First-principles data

crystal	space group	system	theory	result
orthorhombic WMoO6	No. 31	sheet, 1 layer	DFT-LDA	calculated minimum direct energy gap 2.047 eV
rhombohedral PbCdSSe	No. 160	(11-20) surface, 10.4 Å film	GGA-PBEsol	γ_surf 0.29 J m⁻²
orthorhombic TiTaSi2	No. 71	(100) surface, 7.1 Å film	GGA-PBE	work function φ 4.02 eV
tetragonal YNi2Si2	No. 139	(100) surface, 5.9 Å film	GGA-PBE	work function φ 4.30 eV